OH-terminated bixbyite Y$_{2}$O$_{3}$(111) with a bridging OH density of 3.1 nm⁻², surface Y atom (bonded to 6 O, and to Cl of the adsorbate; 1.5 Å below the adsorbate-free surface's top heavy atom; one of 4 alike) beside reacted HfCl4 (split into Cl3Hf (on O and Y) and Cl (on Y)), coverage 0.52 per nm² / PBEsol ΔSCF on r2SCAN+rVV10 geometries (remark: its lab check passed, but had no case like this; other products may be lower; less sure for a transition metal in a compound) / Y 3d5/2 CLS relative to the substrate component: 0.40 eV